DFT results

Crystal  Space group  Method  Stiffness coefficient c11 [GPa]  Stiffness coefficient c12 [GPa]  Stiffness coefficient c13 [GPa]  Stiffness coefficient c22 [GPa]  Stiffness coefficient c23 [GPa]  Stiffness coefficient c33 [GPa]
La6Bi3Sb2Se  C2/m  r2SCAN+rVV10  133  18.3  21.8  99.5  55.4  94.9